{"compound": "monoclinic Cs2NdYTe4", "space_group": "P2/m", "method": "r²SCAN", "volume per atom [A^3/atom]": 41.0}
{"compound": "cubic Th2Mg2C3", "space_group": "I213", "method": "r2SCAN+rVV10", "volume per atom [A^3/atom]": 17.8}
{"compound": "Ru3Zn", "space_group": "P21/m", "method": "r²SCAN", "volume per atom [A^3/atom]": 13.6}
{"compound": "tetragonal LaNi3Ge3", "space_group": "P4/nmm", "method": "r²SCAN", "volume per atom [A^3/atom]": 15.9}
{"compound": "CaY2ScAl3HfO12", "space_group": "Ibca", "method": "r²SCAN", "volume per atom [A^3/atom]": 11.9}
{"compound": "Cu2BeSiSe4", "space_group": "I-42m", "method": "r2SCAN+rVV10", "volume per atom [A^3/atom]": 19.5}
{"compound": "hexagonal YbAl3", "space_group": "P63/mmc", "method": "r²SCAN", "volume per atom [A^3/atom]": 18.7}
{"compound": "orthorhombic ZnSiN2", "space_group": "Pna21", "method": "r²SCAN", "volume per atom [A^3/atom]": 10.3}